Simulation summary

When Cd6S2Se3Te (P3m1) is calculated with DFT-HSE06, the computed Eg^dir is 0.839 eV.

We ran PET-OMat-S (machine-learned potential) on Zr4GeC2S (P-6m2) and found that its elastic tensor component C44 is 109.7 GPa, its νH is 0.238, its speed of sound (longitudinal, polycrystalline) is 6.498 km/s, its transverse acoustic velocity vT in polycrystalline form is 3.808 km/s and its Debye temperature ΘD from the average sound velocity is 497.8 K.

We ran PET-OMat-S (machine-learned potential) on CsPdBr3 (C2/m) and found that its min. optical phonon freq. at Γ (imag. as negative) is 18.20 1/cm.

When NbTiSi4 (Amm2) is calculated with TM, the N(E) within ~0.2 eV of EF is 0.417 states/eV per atom.